First-principles data

PtPdGe₂(100) slab (Pmn2₁), thickness t = 7.4 Å | DFT (PBE) | surface formation energy 1.11 J/m²
rock-salt TaC (Fm-3m), (110) surface, 6.3 Å film | DFT (PBE) (remark: doubtful: it includes the strain energy of another functional's geometry) | surface formation energy 3.26 J/m²; vs experimental value: TaC (phase not stated): mean surface energy = 1.29 J/m² (1373 K)
vanadium dioxide(R), (001) slab, thickness t = 7.0 Å | r2SCAN meta-GGA (remark: doubtful) | surface formation energy 1.60 J/m²
hcp indium(0001) slab (P6₃/mmc), thickness t = 13.2 Å | r2SCAN meta-GGA | surface formation energy 0.39 J/m²; vs experimental value: In (I4/mmm): mean surface energy = 0.674 J/m² (high temperature, near melting point)
SrZrGaSb (Amm2), (010) surface, 4.2 Å film | PET-MAD-S 1.6 (machine-learned potential) | surface formation energy 1.22 J/m²
orthorhombic dicalcium stannide(001) slab, thickness t = 4.8 Å | PET-OMAD-S (machine-learned potential) | surface formation energy 0.71 J/m²
hcp Ag (P63/mmc), (0001) surface, 4.8 Å film | SevenNet-0 (machine-learned potential) | surface formation energy 0.77 J/m²; vs experimental value: Ag (Fm-3m): mean surface energy = 1.14 J/m² (crystal-vapor)
rhodium metal(111) slab (Fm-3m), thickness t = 6.6 Å | rev-vdW-DF2 | surface formation energy 2.42 J/m²
B2 FeCo(110) slab (Pm-3m), thickness t = 7.9 Å | PET-OMat-S (machine-learned potential) | surface formation energy 2.32 J/m²
AgCuGeSe₃(010) slab (Cm), thickness t = 4.1 Å | DFT (PBE) | surface formation energy 0.19 J/m²
WTiO4 (P21/c), (001) surface, 9.9 Å film | optB88-vdW (remark: doubtful: it includes the strain energy of another functional's geometry) | surface formation energy 1.13 J/m²
Ir₂Cu(101) slab (I4/mcm), thickness t = 5.3 Å | RPBE (remark: doubtful: it includes the strain energy of another functional's geometry) | surface formation energy 1.07 J/m²